Simulation summary

| crystal | space group | method | remark | calculated E_gap [eV] |
|---|---|---|---|---|
| Cu8OsSi3Se12 | P1 | r2SCANh | - | 0.73 |
| K2HfO3 | Pnma | DFT-r2SCAN | - | 4.32 |
| Zr8B5AsN4 | P63/mmc | DFT-PBEsol | - | 0.00 |
| Ni30OsSi9 | I4/m | DFT-r2SCAN | - | 0.00 |
| TlLaTe2 | R-3m | r2SCAN+rVV10 | - | 1.22 |
| Ba2AgP | R-3m | DFT-r2SCAN | - | 0.92 |
| La2HgPdO6 | P21/c | DFT-HSE06 | - | 2.40 |
| ErGaS3 | Ama2 | DFT-HSE06 | 4f levels left out | 2.88 |